DFT results

MS-B86bl run on InTe2 [P-3m1] (remark: doubtful: it includes the strain energy of another functional's geometry) finished: energy of formation = -0.13 eV/atom
r2SCAN run on monoclinic SrPdAl2 [P2_1/m] finished: energy of formation = -0.67 eV/atom
HSE06 run on orthorhombic Cu4CdHgI8 [Amm2] finished: energy of formation = -0.53 eV/atom
r2SCAN run on In3Al5PAs7 [R3m] finished: energy of formation = -0.52 eV/atom
RPA@r²SCAN run on hexagonal YRu3AlP [P-6m2] (remark: doubtful: it includes the strain energy of another functional's geometry) finished: energy of formation = -0.53 eV/atom
LDA run on orthorhombic LuGeNO2 [Imma] (remark: doubtful: it includes the strain energy of another functional's geometry) finished: energy of formation = -2.08 eV/atom
HSE06 run on orthorhombic BaLa2Hg4 [Immm] finished: energy of formation = -0.55 eV/atom
HSE06 run on tetragonal YCrPd6 [P4/mmm] (remark: not the ground state; doubtful: it includes the strain energy of another functional's geometry) finished: energy of formation = -0.62 eV/atom
PBEsol run on orthorhombic Sc4PSeS2 [Imma], Imma site ordering, fraction of unlike pairs = 46% finished: energy of formation = -1.84 eV/atom
PET-MAD-S 1.6 (machine-learned potential) run on triclinic Cu2AlGaSSe3 [P1] finished: energy of formation = -0.71 eV/atom
LDA run on tetragonal Fe7Sn [I4/mmm] finished: energy of formation = 0.05 eV/atom
OFR2 run on tetragonal Mn3FePt4 [P4/mmm] (remark: not the ground state; doubtful: it includes the strain energy of another functional's geometry) finished: energy of formation = -0.34 eV/atom
LDA run on RbKHgSb [P-3m1] (remark: doubtful: it includes the strain energy of another functional's geometry) finished: energy of formation = -0.28 eV/atom
r²SCAN+rVV10 run on Fe7Ni [Fm-3m] (remark: not the ground state) finished: energy of formation = 0.08 eV/atom
MACE-MPA-0 (machine-learned potential) run on monoclinic InBiSe2 [C2/c] finished: energy of formation = -0.32 eV/atom
LDA run on rhombohedral CaPbTl2Se2Cl2 [R3m] (remark: doubtful: it includes the strain energy of another functional's geometry) finished: energy of formation = -1.23 eV/atom